Simulation summary

Task: estimate the r2SCAN result for Ti<sub>3</sub>RuO<sub>8</sub> (titanium ruthenium oxide) (Immm).
Answer: incompressibility 243 GPa

Q: What does r2SCAN+rVV10 give for CdAl2SiSb4 (I-42m)?
A: The incompressibility is 56 GPa.